Computed values

Compound; Symmetry; Case; Theory; Remark; Result
amorphous In2O3 (a-In2O3); -; "In atom (with a share of the trapped electrons; neighbours O at 2.15, 2.23, 2.24, 2.36 and 2.36 Å; nearest metal In at 2.85 Å; 3.03 Å from the defect) at interstitial H (charge -1; as a hydroxyl; nearest metals In at 2.2 Å, In at 2.4 Å, In at 2.5 Å, In at 3.0 Å and In at 3.4 Å)"; HSE06 ΔSCF on r2SCAN geometries; "not checked against measurements; a learned potential made the glass; it may ionize in a larger cell; metals trap two of the electrons, and in HSE06 such forms are almost never as stable as charge +1; without the cell's charged background, about 0.2 eV higher per unit of positive charge"; In 3d XPS binding energy shift vs. the mean over In atoms in the defect-free film -0.17 eV
step H2* + O* → OH* + H* on the (10-11) facet of Ru; -; -; harmonic transition-state theory on rev-vdW-DF2; this method missed its lab check on barriers; "log10 of the forward rate coefficient in s⁻¹ per surface site at 200 °C, for unit coverages of the reactants 2.4; log10 of the forward rate coefficient in s⁻¹ per surface site at 300 °C, for unit coverages of the reactants 4.2; log10 of the forward rate coefficient in s⁻¹ per surface site at 400 °C, for unit coverages of the reactants 5.4; lg(k_rev/s⁻¹) at 300 °C, site-normalised, unit coverages 3.5"
clean (10-10) surface of GaN; -; "N atom (in C2H6N; bonded to 2 C, and to Ga of the surface) of the adsorbed product of the step SiMe3(NMe2) → SiMe3* + NMe2*, surface coverage 1.01 nm⁻²"; HSE06 ΔSCF on r2SCAN+rVV10 geometries; "not checked against measurements; the product may have lower forms"; N 1s core-level shift relative to N bonded to 2 C and one Si in gas-phase SiMe3(NMe2) -1.53 eV
amorphous InGaZnO4; -; "O atom (bonded to 1 Ga and 3 Zn; 2.37 Å from the defect) at interstitial H (charge -1; as a hydroxyl; nearest metals Zn at 2.1 Å, Ga at 2.4 Å, In at 2.5 Å, Zn at 2.6 Å and Zn at 2.7 Å)"; r2SCAN meta-GGA; "such values missed their lab check; a learned potential made the glass; metals trap two of the electrons, and in HSE06 such forms are almost never as stable as charge +1; includes a lasting rearrangement of the glass; the sign means little, as η is near 1"; "¹⁷O quadrupole coupling C_Q (eQV_zz/h) -1.40 MHz; quadrupolar asymmetry 0.93"
bare Cu(111); -; "reaction Ta(NMe2)5 → C10H29N5Ta* + H* (by C-H scission; Ta(NMe2)5 = pentakis(dimethylamido)tantalum), 0.88 nm² cell"; RPBE//r2SCAN+rVV10; not checked against measurements; E(adsorbed products) − E(separated reactants) 1.58 eV
amorphous Ta2O5 surface bearing 4.7 OH groups per nm²; -; "reaction [C4H9S]* + MoO2Cl2 → Cl* + [C4H9S]MoO2Cl at a full inhibitor layer of butanethiol (bound by BuSH + OH* → C4H9S* + H2O; 3.1 per nm²), at a gas pressure of 10 Pa, in a 1.27 nm² simulation cell"; transition-state theory on optB88-vdW//r2SCAN+rVV10; "not checked against measurements; an unconfirmed saddle; one patch of a glass that a learned potential made; the slab has a lower form; with estimated vibrations"; "Arrhenius activation energy of the surface reaction starting from the adsorbed state at 400 °C 0.49 eV; log10[k(400 °C)/s⁻¹] for the adsorbed precursor state reacting 9.6; log10 of the rate constant of the reverse reaction in s⁻¹ at 400 °C 7.2; log10 of the reactive sticking probability at 400 °C -2.5"
Pd2In3; P-3m1; after r2SCAN structural relaxation; DFT (PBEsol); -; Fermi velocity averaged over the Fermi surface 9.42 ×10⁵ m/s
interfacial Pd in the Cu(111)/bcc-Ta(110) coincidence-lattice supercell; -; Γ = 1/0.78 atoms/nm², 14:10 interface supercell, twisted by 10.2°, Ta lattice strained 3.1% and -2.7%; RPBE; "the same calculation in r2SCAN missed its lab check; an idealized interface, with no sites tried inside the Ta; the conductor would break within itself first"; free-surface minus interface segregation energy per solute atom (Rice-Wang, negative = embrittling), with the solute on the Ta fracture surface -0.50 eV
neutral Re atom interacting with a second neutral Re atom in vacuum; -; collision: head-on, energy: CM frame, electronic state: lowest found; scalar-relativistic PBE0; not checked against measurements; "turning-point distance for a collision energy of 300 eV 0.984 angstrom; turning-point distance for a collision energy of 1000 eV 0.761 angstrom; turning-point distance for a collision energy of 3000 eV 0.580 angstrom"
Si-terminated bare CoSi2(111) surface (outermost trilayer Si-Co-Si); -; "I atom (bonded to Co and Si of the surface; one of 2 alike) of reacted SiH2I2 (split into SiH2 (on Co and Si) and 2 × I (on Co and Si)), surface coverage 0.91 nm⁻²"; r2SCAN ΔSCF on r2SCAN+rVV10 geometries; "not checked against measurements; other products may be lower"; "chemical shift of the iodine 3d5/2 binding energy relative to iodine bonded to silicon in SiH2I2 vapour, corrected by adding the work function of the adsorbate-free surface -1.96 eV; initial-state component of the I 3d5/2 binding energy shift with respect to I bound to Si in gaseous SiH2I2, vacuum-referenced by adding the adsorbate-free surface's work function 1.05 eV; final-state contribution to the I 3d5/2 core-level shift relative to I bonded to Si in gas-phase SiH2I2, with the work function of the adsorbate-free surface added -3.01 eV"
diamond cubic Si; Fd-3m; Sn on Si's site next to interstitial H, charge 0, spin 1/2, about C3v symmetry, nucleus: Si with 1 H at 1.56 Å, 3 Si at 2.34 to 2.35 Å and 1 Sn at 2.83 Å, 2.83 Å from the atom with the most spin; HSE06 hybrid DFT; "this charge is never the stable one; sensitive to the k-mesh; the isotropic part lacks core polarization"; "Si-29 contact hyperfine constant 4.35 MHz; silicon-29 dipolar hyperfine coupling constant (A∥ − A_iso)/2 1.43 MHz"
unsupported (-101) nanosheet comprising 4 cationic layers of m-Hf0.5Zr0.5O2 (P21/c); -; bare, with alternating planes of hafnium and zirconium; r2SCAN+rVV10; "not checked against measurements; the film left that phase as it relaxed, and what it became depends on the search"; "separation of cation layers 1 and 2 (layer 1 outermost, mean of the two faces) 1.794 angstrom; separation of cation layers 2 and 3 (layer 1 outermost, mean of the two faces) 1.640 angstrom"
gaseous OsMe4⁺; -; cation of: tetramethylosmium; ωB97M-V//ωB97X-D3(BJ); -; lowest-energy spin multiplicity 2
the reaction Mo((CH3)3CN)2(N(CH3)2)* → Mo((CH3)3CN)2* + N(CH3)2* on Mo(111); -; -; harmonic transition-state theory on r2SCAN+rVV10//rev-vdW-DF2; the same calculation in rev-vdW-DF2 missed its lab check on barriers; "log10 of the forward rate constant in s⁻¹ at 200 °C 12.6; log10 of the forward rate constant in s⁻¹ at 300 °C 12.7; log10 of the forward rate constant in s⁻¹ at 400 °C 12.8; lg(k_rev/s⁻¹) at 300 °C, site-normalised, unit coverages 2.3"
atomic H adsorbed on Si/Ti-terminated C54-TiSi2(131) (axes a < b < c); -; -; rev-vdW-DF2; -; "total net Bader charge summed over the adsorbate atoms -0.51 e; ΔΦ upon adsorption (1 adsorbate per 1.11 nm²) 0.04 eV; highest harmonic vibrational frequency of the adsorbate 1167 cm^-1"
a single Ag adatom on monolayer MoS2; -; unreacted with the surface; rev-vdW-DF2; the same calculation in r2SCAN+rVV10 missed its lab check; adsorption energy relative to the isolated gas-phase atom (positive = exothermic) 0.71 eV
In-Ga-O in the amorphous phase (In:Ga at. ratio 1:1); -; "O atom (bonded to 1 In and 2 Ga; 3.58 Å from the defect) at an O vacancy holding one H (charge +1; as H on metal; the missing O was bonded to 2 In and 1 Ga; nearest metals Ga at 1.7 Å, In at 2.1 Å, In at 2.8 Å, Ga at 3.1 Å and Ga at 3.2 Å)"; r2SCAN meta-GGA; "not checked against measurements; a learned potential made the glass; without the cell's charged background, about 0.2 eV higher per unit of positive charge; with the core hole its sign may differ"; "initial-state ΔBE(O 1s) vs. the O mean in the defect-free film 0.48 eV; change in the atom's initial-state O 1s binding energy on introducing the defect -0.01 eV"
KHg; P-1; r2SCAN structure, axes a < b < c; HSE06 + Boltzmann transport with a constant mean free path; "the same calculation in r2SCAN missed its lab check; so anisotropic that a polycrystal's value can lie far from the mean"; "single-band carrier concentration at 295 K from the absolute value of the mean R_H 1.89 ×10²² cm⁻³; Hall-effect mobility at 295 K per nm of carrier mean free path 0.807 cm²/Vs"
free-standing (100) slab of tetragonal (P42/nmc) HfO2 with 7 cation layers; -; indices defined for lattice constants 3.6, 3.6, 5.2 Å, nothing adsorbed; PBEsol on r2SCAN+rVV10 geometries; not checked against measurements; "surface energy per unit area (mean of both faces) 1.46 J/m2; total energy relative to the bulk m-phase (P21/c) 614.5 meV per cation; parent-crystal ΔE vs. bulk monoclinic (P21/c) 134.8 meV per cation; magnitude of the vacuum-level step across the film 0.00 eV"
NH2- and H-covered AlN(10-10), each outermost Al bearing one NH2 and each outermost N one H; -; "reaction N-AlMe2* + NH3 → N-AlMe(NH2)* + CH4 (co-reactant's ligand exchange; following N-H* + AlMe3 → N-AlMe2* + CH4; the grafted Al is bonded to one N and one NH2 of the surface), surface supercell of 0.93 nm²"; transition-state theory on HSE06-D3(BJ)//r2SCAN+rVV10; "r2SCAN+rVV10 missed its lab check on barriers; a higher saddle may lie on the way"; "log rate (base 10, s⁻¹ per free site) with the gas at 1 Torr as the initial state, at 100 °C -14.3; log rate (base 10, s⁻¹ per free site) with the gas at 1 Torr as the initial state, at 200 °C -10.6; log rate (base 10, s⁻¹ per free site) with the gas at 1 Torr as the initial state, at 300 °C -8.2; log rate (base 10, s⁻¹ per free site) with the gas at 1 Torr as the initial state, at 400 °C -6.5; log10 k (s⁻¹) for barrier crossing from the adsorbed state, 100 °C -8.8; log10 k (s⁻¹) for barrier crossing from the adsorbed state, 200 °C -4.2"
gaseous Cd(OH); -; name: hydroxocadmium; ωB97M-V without VV10//ωB97X-D3(BJ); not checked against measurements; mean static electronic polarizability volume α′ 7.49 Å^3
CH3Cl* dissociation to CH3* + Cl* on the TiN(100) surface exposing both N and Ti; -; -; harmonic transition-state theory on RPBE//rev-vdW-DF2; a structure isn't fully relaxed; "lg(k_rev/s⁻¹) at 300 °C, site-normalised, unit coverages -3.4; log10 of the reactive sticking probability at 300 °C -5.5"
oxygen-deficient Be-doped rutile TiO2 (1 Ti-site Be and 1 O vacancy in 12 f.u.); -; lowest-energy configuration found, relaxed to zero stress, space group P1, parent rutile axes with a ≤ b; DFT (PBEsol); not checked against measurements; "lattice constant a 4.610 angstrom; lattice parameter b 4.617 angstrom; unit-cell edge length c 2.926 angstrom; cell volume divided by the number of formula units 31.13 Å^3; largest absolute difference between a cell angle and 90° 1.0 deg"
scandium-doped wurtzite AlN (16.7% of cation sites); -; (0001) layer under equibiaxial strain of +2%, one Al40Sc8N48 special quasi-random cell, domain-wall-free polarity inversion through the h-BN-like layered structure; DFT (PBEsol); not checked against measurements; "transition-state energy for polarization switching, relative to the initial polar state 157.7 meV per formula unit; energy of the switched state relative to the initial state, with the dopant sites unchanged 0.6 meV per formula unit"
non-crystalline In–Ga–Zn oxide with [In]:[Ga]:[Zn] = 4:1:1; -; O atom (bonded to 4 In at 2.11 to 2.64 Å), melt-quench model no. 4, without defects; r2SCAN with semicore states; "such values missed their lab check; a learned potential made the glass"; ¹⁷O quadrupole coupling C_Q (eQV_zz/h) -2.17 MHz
gaseous Rh(NH2NH)Cl2; -; -; r2SCAN-D4//ωB97X-D3(BJ); -; relative energy of the triplet state (singlet taken as zero) 27.0 kJ mol⁻¹
perovskite polymorph of KTaO3; -; (001)-oriented film under +2% biaxial strain, Amm2 phase, pseudocubic axes with a ≤ b; r2SCAN+rVV10; not checked against measurements; "lattice constant a 4.062 angstrom; lattice parameter b 4.062 angstrom; unit-cell edge length c 3.947 angstrom; cell volume divided by the number of formula units 65.11 Å^3; average M–X–M angle between connected octahedra 173.8 deg"
non-crystalline In–Ga–Zn oxide with [In]:[Ga]:[Zn] = 1:1:2; -; "Ga atom (bonded to 4 O; 3.74 Å from the defect) (the lower in shift of 2 such) at an O vacancy holding one H (charge +1; as H on metal; the missing O was bonded to 1 In and 2 Zn; nearest metals Zn at 1.8 Å, Zn at 1.9 Å, In at 2.8 Å, Zn at 2.8 Å and Zn at 3.3 Å)"; r2SCAN meta-GGA; "not checked against measurements; a learned potential made the glass; without the cell's charged background, about 0.2 eV higher per unit of positive charge; with the core hole its sign may differ"; "initial-state ΔBE(Ga 1s) vs. the Ga mean in the defect-free film -0.34 eV; change in the atom's initial-state Ga 1s binding energy on introducing the defect -0.04 eV"
gaseous Se(NEtMe)(OH)⁻; -; doublet, anion of: (ethylmethylamido)(hydroxo)selenium; ωB97X-D3(BJ); -; "d(Se–N) 1.984 angstrom; d(Se–O) 2.093 angstrom; bond angle ∠(N–Se–O) 152 deg"
anosovite-type Ta3N5; -; Mg_i defect; HSE06 hybrid DFT; -; d_NN(Mg–N) at q = +2 2.24 angstrom
In-Ga-O in the amorphous phase (In:Ga at. ratio 1:5); -; "Ga atom (neighbours O at 1.83, 1.84, 1.88 and 1.91 Å; nearest metal Ga at 2.83 Å; 2.77 Å from the defect) at interstitial H (charge +1; as a hydroxyl; nearest metals Ga at 2.4 Å, Ga at 2.5 Å, In at 2.5 Å, Ga at 2.8 Å and Ga at 2.9 Å)"; r2SCAN meta-GGA; "not checked against measurements; a learned potential made the glass; without the cell's charged background, about 0.2 eV higher per unit of positive charge; with the core hole its sign may differ"; "initial-state ΔBE(Ga 1s) vs. the Ga mean in the defect-free film 0.07 eV; change in the atom's initial-state Ga 1s binding energy on introducing the defect 0.47 eV"
diamond-cubic Ge; Fd-3m; O on Ge's site, net spin 1 μB at charge -1 and 0 μB at charge -2; r2SCAN meta-GGA; "it has rearranged away from the named sites; this method missed its lab check"; "transition level ε(−/2−) measured from the VBM 0.42 eV; transition level ε(−/2−) measured down from the CBM 0.02 eV"